bare W(110), C atom (in CH3; bonded to 3 H, and to 3 W of the surface) of reacted Pt(MeCp)Me3 (split into C8H13Pt (on W) and CH3 (on W)), coverage 0.88 per nm² by r²SCAN ΔSCF on r²SCAN+rVV10 geometries (remark: not checked against measurements; other products may be lower) → C 1s binding energy plus the adsorbate-free surface's work function, minus the 1s binding energy of C bonded to 3 H and Pt in gas-phase Pt(MeCp)Me3 -0.22 eV
pristine rhodium (111) substrate, C atom (in C4CrO4; bonded to O and Cr, and to 2 Rh of the surface) of reacted Cr(CO)6 (split into C4CrO4 (on Rh) and 2 × CO (on Rh)), coverage 1.01 × 10¹⁴ cm⁻² by r²SCAN ΔSCF on r²SCAN+rVV10 geometries (remark: not checked against measurements; other products may be lower) → C 1s BE shift (adsorbate-free surface WF added, ref. C bound to O and Cr in Cr(CO)6 gas) -3.28 eV, initial-state part of the C 1s shift (relative to C bonded to O and Cr in gaseous Cr(CO)6, after adding the adsorbate-free surface's work function) -0.07 eV, final-state (screening) part of the C 1s shift (relative to C bonded to O and Cr in gaseous Cr(CO)6, after adding the adsorbate-free surface's work function) -3.21 eV
adsorbate-free wurtzite-type ZnO(10-10), C atom (in C2H5; bonded to 3 H and C) of the adsorbed product of the step ZnEt2 → ZnEt* + Et*, coverage 0.75 × 10¹⁴ cm⁻² by HSE06 ΔSCF on r²SCAN+rVV10 geometries (remark: not checked against measurements; the product may have lower forms) → shift in C 1s core-electron binding energy from that of C bonded to 3 H and C in gas-phase ZnEt2 -1.02 eV
(101) surface of α-cristobalite SiO2 with a single-silanol density of 4.9 nm⁻², C atom (in C4H9AlO; bonded to 2 H and Al) of the adsorbed product of the step O-AlMe(OiPr)* + H → O-Al(OiPr)(CH2)* + H2 (earlier: AlMe2(OiPr) monomer binds at O-H and loses Me as CH4), coverage 0.61 × 10¹⁴ cm⁻² by r²SCAN ΔSCF on r²SCAN+rVV10 geometries (remark: not checked against measurements; the product may have lower forms; about the mean of a spin-split line) → C 1s core-electron binding energy shift (ΔCEBE) relative to C attached to 3 H and Al in an isolated (CH3)2AlOCH(CH3)2 molecule 0.40 eV
Si(100)(2×1) with 0.5 ML NH2 and 0.5 ML H paired on each dimer, with NH2 confined to one side of the row, C atom (in C2H4; bonded to 2 H and C, and to Si of the surface; one of 2 alike) of reacted C2H4 (inserted into a surface Si-Si bond), coverage 0.85 × 10¹⁴ cm⁻² by PBEsol ΔSCF on r²SCAN+rVV10 geometries (remark: not checked against measurements; other products may be lower) → C 1s binding energy shift relative to C bonded to 2 H and C in gas-phase C2H4 -2.53 eV
pristine iridium (111) substrate, C atom (bonded to 3 C, and to Ir of the surface) of intact adsorbed (1,3-cyclohexadiene)(methylcyclopentadienyl)iridium, coverage 0.98 × 10¹⁴ cm⁻² by r²SCAN ΔSCF on r²SCAN+rVV10 geometries (remark: not checked against measurements; partly dissociated, with a bond stretched by over 18%) → core-level C 1s binding-energy shift (relative to C bonded to 3 C and Ir in gaseous Ir(MeCp)(chd), after adding the adsorbate-free surface's work function) -0.79 eV, initial-state part of the C 1s shift (relative to C bonded to 3 C and Ir in gaseous Ir(MeCp)(chd), after adding the adsorbate-free surface's work function) 1.66 eV
pristine (0001) facet of β-phase Si3N4, C atom (bonded to H, O and 2 C; one of 4 alike) of intact adsorbed Ti(OiPr)4, coverage 0.67 × 10¹⁴ cm⁻² by PBEsol ΔSCF on r²SCAN+rVV10 geometries (remark: not checked against measurements; the surface is metastable, as it has a lower form) → core-level C 1s binding-energy shift (relative to C bonded to H, O and 2 C in gaseous Ti(OiPr)4) 0.63 eV
clean (111) facet of bixbyite-structured In2O3, C atom (bonded to 3 H and N; one of 8 alike) of intact adsorbed Hf(NMe2)4, coverage 0.56 × 10¹⁴ cm⁻² by HSE06 ΔSCF on r²SCAN+rVV10 geometries (remark: not checked against measurements) → C 1s binding-energy shift relative to gas-phase Hf(NMe2)4 (C bonded to 3 H and N), averaged over 8 atoms of this kind -0.10 eV
clean Cu2O(111) surface, C atom (bonded to 2 H, C and S) of intact adsorbed EtSH, coverage 0.81 × 10¹⁴ cm⁻² by PBEsol ΔSCF on r²SCAN+rVV10 geometries (remark: not checked against measurements; another termination may be more stable; the surface is metastable, as it has a lower form; less sure, as electrons probably drifted into a level that the hole pulls down) → CLS of C 1s relative to C bonded to 2 H, C and S in ethanethiol vapour -0.73 eV
ZB InP, defect pair of carbon incorporated on the phosphorus sublattice and a phosphorus-on-indium antisite, charge -1, atom: C with 1 P at 1.73 Å and 3 In at 2.32 Å, part of the defect by HSE06 ΔSCF on r²SCAN geometries (remark: such values missed their lab check; one k-point can split like atoms by about 0.3 eV) → C 1s core-level shift with respect to C_P in the -1 charge state 0.40 eV
ZrO2(-111) (monoclinic, clean surface), C atom (in C12H29N3Ta; bonded to 3 H and C; C-C 1.52 Å; one of 6 alike) of reacted Ta(NtBu)(NEt2)3 (split into C12H29N3Ta (on O and Zr) and C4H10N (on Zr)), coverage 0.56 × 10¹⁴ cm⁻² by HSE06 ΔSCF on r²SCAN+rVV10 geometries (remark: not checked against measurements; other products may be lower) → core-level C 1s binding-energy shift (relative to C bonded to 3 H and C in gaseous Ta(NtBu)(NEt2)3, a mean over 9 such atoms) 0.49 eV
Pt(111)-(2×2)-O (θ = 1/4, fcc sites), C atom (in C9H9O3Ru; bonded to 3 C and Ru; one of 2 alike) of the adsorbed product of the step Ru(dmbd)(CO)3 → C9H9O3Ru* + H* (Ru(dmbd)(CO)3 dissociates at a C-H bond of one of the diene's methyls; dmbd = 2,3-dimethylbutadiene), coverage 0.94 × 10¹⁴ cm⁻² by r²SCAN ΔSCF on r²SCAN+rVV10 geometries (remark: not checked against measurements; the program warned about the relaxation's electronic state; the product may have lower forms) → core-level C 1s binding-energy shift (relative to C bonded to 3 C and Ru in gaseous Ru(dmbd)(CO)3, after adding the adsorbate-free surface's work function) -1.10 eV, initial-state part of the C 1s shift (relative to C bonded to 3 C and Ru in gaseous Ru(dmbd)(CO)3, after adding the adsorbate-free surface's work function) 1.29 eV, final-state (screening) part of the C 1s shift (relative to C bonded to 3 C and Ru in gaseous Ru(dmbd)(CO)3, after adding the adsorbate-free surface's work function) -2.39 eV
bare Ru(0001), C atom (bonded to 3 H and C; one of 4 alike) of intact adsorbed SiH2(NEt2)2, coverage 0.63 per nm² by r²SCAN ΔSCF on r²SCAN+rVV10 geometries (remark: not checked against measurements; at best metastable, as a reacted form is lower) → core-level C 1s binding-energy shift (relative to C bonded to 3 H and C in gaseous SiH2(NEt2)2, after adding the adsorbate-free surface's work function) -0.97 eV, initial-state part of the C 1s shift (relative to C bonded to 3 H and C in gaseous SiH2(NEt2)2, after adding the adsorbate-free surface's work function) 1.26 eV, final-state (screening) part of the C 1s shift (relative to C bonded to 3 H and C in gaseous SiH2(NEt2)2, after adding the adsorbate-free surface's work function) -2.23 eV
a-HfO2 with F coverage of 6.7 nm⁻², C atom (bonded to 2 H, C and S) of intact adsorbed EtSH, coverage 0.84 × 10¹⁴ cm⁻² by PBEsol ΔSCF on r²SCAN+rVV10 geometries (remark: not checked against measurements; one small patch, and a learned potential made the glass; the surface is metastable, as it has a lower form) → CLS of C 1s relative to C bonded to 2 H, C and S in ethanethiol vapour -0.13 eV
bare Cu(100), C atom (in C2H5Zn; bonded to 2 H, C and Zn) of the adsorbed product of the step ZnEt2 → ZnEt* + Et*, coverage 0.99 per nm² by r²SCAN ΔSCF on r²SCAN+rVV10 geometries (remark: not checked against measurements; the product may have lower forms) → core-level C 1s binding-energy shift (relative to C bonded to 2 H, C and Zn in gaseous ZnEt2, after adding the adsorbate-free surface's work function) -1.76 eV, initial-state part of the C 1s shift (relative to C bonded to 2 H, C and Zn in gaseous ZnEt2, after adding the adsorbate-free surface's work function) 0.53 eV, final-state (screening) part of the C 1s shift (relative to C bonded to 2 H, C and Zn in gaseous ZnEt2, after adding the adsorbate-free surface's work function) -2.29 eV
amorphous Al2O3 with 7.2 F per nm², C atom (bonded to H, 2 C and Pt, and to Al of the surface) of intact adsorbed Pt(MeCp)Me3, coverage 0.90 per nm² by HSE06 ΔSCF on r²SCAN+rVV10 geometries (remark: not checked against measurements; one small patch, and a learned potential made the glass; the surface is metastable, as it has a lower form) → core-level C 1s binding-energy shift (relative to C bonded to H, 2 C and Pt in gaseous Pt(MeCp)Me3, 1.43, 1.43 and 2.33 Å from its heavy neighbours) 0.81 eV
hydroxylated bixbyite Y2O3(111), with 3.1 bridging OH per nm², C atom (in C5H7O2; bonded to H and 2 C) of reacted acetylacetone (enol) (split into C5H7O2 (on Y) and H (on O)), coverage 0.52 per nm² by HSE06 ΔSCF on r²SCAN+rVV10 geometries (remark: not checked against measurements; other products may be lower) → ΔEB(C 1s) relative to gas-phase acacH (C bonded to H and 2 C) -1.56 eV
4H-SiC (space group P6_3mc), defect pair of a carbon-on-silicon antisite and magnesium incorporated on the silicon sublattice, 4H polytype, charge -2, on the Si site with 4 C at 1.88 to 1.89 Å, atom: C with 4 C at 1.59 to 1.71 Å, part of the defect by HSE06 ΔSCF on r²SCAN geometries (remark: such values missed their lab check) → C 1s core-level binding energy shift relative to the average over C sites in the perfect crystal 2.55 eV
bare amorphous InGaZnO4 substrate, C atom (bonded to H and 2 C, and to Zn of the surface; one of 2 alike) of adsorbed InCp (with a ligand detached from its metal), coverage 0.86 × 10¹⁴ cm⁻² by r²SCAN ΔSCF on r²SCAN+rVV10 geometries (remark: not checked against measurements; one small patch, and a learned potential made the glass; partly dissociated, with a bond stretched by over 18%) → core-level C 1s binding-energy shift (relative to C bonded to H, 2 C and In in gaseous InCp) 0.05 eV, initial-state part of the C 1s shift (relative to C bonded to H, 2 C and In in gaseous InCp) 1.05 eV, final-state (screening) part of the C 1s shift (relative to C bonded to H, 2 C and In in gaseous InCp) -1.00 eV
pristine molybdenum (110) substrate, C atom (bonded to H and 2 C, and to Mo of the surface; C-C 1.43 to 1.45 Å, C-surface Mo 2.20 Å; one of 2 alike) of intact adsorbed pyridine, coverage 0.89 × 10¹⁴ cm⁻² by PBEsol ΔSCF on r²SCAN+rVV10 geometries (remark: not checked against measurements) → core-level C 1s binding-energy shift (relative to C bonded to H and 2 C in gaseous pyridine, the lower in binding energy of 2 such, after adding the adsorbate-free surface's work function) -1.98 eV
pristine aluminum (111) substrate, C atom (in C8H13Pt; bonded to H, 2 C and Pt; one of 4 alike) of the adsorbed product of the step Pt(MeCp)Me3 → Pt(MeCp)Me2* + Me*, coverage 0.91 × 10¹⁴ cm⁻² by PBEsol ΔSCF on r²SCAN+rVV10 geometries (remark: not checked against measurements; the product may have lower forms) → core-level C 1s binding-energy shift (relative to C bonded to H, 2 C and Pt in gaseous Pt(MeCp)Me3, C-C 1.43 Å, C-Pt 2.33 Å, after adding the adsorbate-free surface's work function) -1.44 eV
hydroxylated h-La2O3(0001) with 10.0 OH nm⁻², C atom (in C3H8AlO2; bonded to 3 H and C; one of 2 alike) of the adsorbed product of the step O-AlMe(OiPr)* + H2O → O-Al(OH)(OiPr)* + CH4 (earlier: AlMe2(OiPr) monomer binds at O-H and loses Me as CH4), coverage 0.83 × 10¹⁴ cm⁻² by PBEsol ΔSCF on r²SCAN+rVV10 geometries (remark: not checked against measurements; one of several forms of this termination; the surface is metastable, as it has a lower form; the product may have lower forms; a little less sure, as it converged slowly) → C 1s core-level shift with respect to C bound to 3 H and one C in gas-phase dimethylaluminum isopropoxide (DMAI) -1.61 eV
bare RuAl(110), C atom (bonded to H, 2 C and Ru; one of 3 alike) of intact adsorbed (2,4-dimethylpentadienyl)(ethylcyclopentadienyl)ruthenium, coverage 1.00 per nm² by PBEsol ΔSCF on r²SCAN+rVV10 geometries (remark: not checked against measurements; partly dissociated, with a bond stretched by over 18%) → core-level C 1s binding-energy shift (relative to C bonded to H, 2 C and Ru in gaseous Ru(EtCp)(dmpd), a mean over 3 such atoms, after adding the adsorbate-free surface's work function) -0.48 eV
OH-terminated amorphous Ta2O5 (4.7 OH nm⁻²), C atom (in C12H29N3Ta; bonded to N and 3 C) of the adsorbed product of the step O-H* + Ta(NtBu)(NEt2)3 → O-Ta(NtBu)(NEt2)2* + HNEt2, coverage 0.79 × 10¹⁴ cm⁻² by r²SCAN ΔSCF on r²SCAN+rVV10 geometries (remark: not checked against measurements; one small patch, and a learned potential made the glass; the surface is metastable, as it has a lower form; the product may have lower forms) → core-level C 1s binding-energy shift (relative to C bonded to N and 3 C in gaseous Ta(NtBu)(NEt2)3) -0.96 eV, initial-state part of the C 1s shift (relative to C bonded to N and 3 C in gaseous Ta(NtBu)(NEt2)3) -0.12 eV, final-state (screening) part of the C 1s shift (relative to C bonded to N and 3 C in gaseous Ta(NtBu)(NEt2)3) -0.84 eV
GaN(0001) with 75% OH and 25% H2O on the top-layer Ga sites, C atom (in C2H6In; bonded to 3 H and In; one of 2 alike) of the adsorbed product of the step O-H* + InMe3 → O-InMe2* + CH4, coverage 0.95 × 10¹⁴ cm⁻² by HSE06 ΔSCF on r²SCAN+rVV10 geometries (remark: not checked against measurements; the slab has an unscreened polarization field; the surface is metastable, as it has a lower form; the product may have lower forms) → C 1s binding energy shift with respect to C bound to 3 H and one In in gaseous trimethylindium -0.74 eV
pristine cobalt (0001) substrate, C atom (in C5MoO5; bonded to O and Mo; one of 3 alike) of the adsorbed product of the step Mo(CO)6 → Mo(CO)5* + CO*, coverage 1.19 × 10¹⁴ cm⁻² by PBEsol ΔSCF on r²SCAN+rVV10 geometries (remark: not checked against measurements; the product may have lower forms) → C 1s core-level shift (work function of the adsorbate-free surface added) with respect to C bound to O and Mo in gaseous molybdenum hexacarbonyl -2.47 eV
clean AlN(10-10) surface, C atom (bonded to 3 H and C; C-C 1.52 Å) of intact adsorbed SiH3(NiPr2), coverage 1.08 × 10¹⁴ cm⁻² by PBEsol ΔSCF on r²SCAN+rVV10 geometries (remark: not checked against measurements; at best metastable, as a reacted form is lower) → C 1s binding energy shift relative to C bonded to 3 H and C in gas-phase SiH3(NiPr2) -0.28 eV
bare Ta(110), C atom (in CO; bonded to O, and to 4 Ta of the surface) of the adsorbed product of the step Mo(CO)6 → Mo(CO)5* + CO*, coverage 0.81 per nm² by RPBE ΔSCF on r²SCAN+rVV10 geometries (remark: not checked against measurements; the product may have lower forms) → C 1s core-level shift (work function of the adsorbate-free surface added) with respect to C bound to O and Mo in gaseous molybdenum hexacarbonyl -4.27 eV
bare TiN(100), C atom (in C10H24N3W; bonded to 3 H and C; one of 6 alike) of the adsorbed product of the step W(NtBu)2(NMe2)2 → W(NtBu)2(NMe2)* + NMe2*, coverage 0.86 per nm² by RPBE ΔSCF on r²SCAN+rVV10 geometries (remark: not checked against measurements; the product may have lower forms; the hole is probably overscreened in this small cell) → core-level C 1s binding-energy shift (relative to C bonded to 3 H and C in gaseous W(NtBu)2(NMe2)2, after adding the adsorbate-free surface's work function) -1.67 eV